| crystal | system | method | remark | energy of co-adsorption of both molecules prior to reaction (exothermic negative) [eV] | E_rxn (non-interacting products minus non-interacting reactants) [eV] | reaction energy ΔE at the most favourable site found (isolated reactants to isolated products) [eV] | energy change on forming the adsorbed products from the separated reactants [eV] |
|---|---|---|---|---|---|---|---|
| α-cristobalite SiO2(101) with 4.9 NH2 per nm² | etch step (*O)3SiF + HF(g) + HF(g) → (*O)2SiF2 + *OH + HF(g) (HF breaking the Si-O back bond, with a second HF as the proton's relay), 1.63 nm² cell | RPBE//r2SCAN+rVV10 | not checked against measurements; the surface is metastable, as it has a lower form | -0.79 | 0.79 | -0.11 | 0.46 |